When a zinc self-interstitial in tetragonal ordered Cd0.25Zn0.75Se [P-4m2, no. 115] is calculated with r2SCAN+rVV10 with HSE06 band edges (remark: further charges may be stable), the E(2+/0) - E_VBM is 1.74 eV and the E_CBM - E(2+/0) is 0.37 eV.

We ran r2SCAN with HSE06 band edges on selenium-site fluorine in beta-gallium(III) selenide [Cc, no. 9] (Wyckoff position 4a at (0.13, 0.41, 0.36), chemical potentials most favourable to the defect) and found that its charge-state +1 formation energy (E_F at the VB maximum) is -0.12 eV and its charge-state -1 formation energy (E_F at the VB maximum) is 2.73 eV.